First-principles data

formula; case; functional; remark; result
substitutional Fe on the W site next to Se vacancy in freestanding 2H-WSe2 monolayer; -; r2SCAN+rVV10; such values missed their lab check; "(+/0) level relative to the valence band maximum 0.15 eV; donor ionization energy (+/0) 1.55 eV; ε(+1/0) vs. vacuum -5.19 eV; acceptor ionization energy (0/-) 1.15 eV; (0/-) level's depth below the conduction band minimum 0.55 eV; ε(0/-1) vs. vacuum -4.20 eV"
amorphous In-Ga-Zn oxide (In:Ga:Zn = 1:3:2); O atom (bonded to 2 Ga and 2 Zn at 1.91 to 2.01 Å), defect-free, quenched sample 3; LAK on r2SCAN geometries; "such values missed their lab check; a learned potential made the glass"; ¹⁷O QCC (C_Q) -2.35 MHz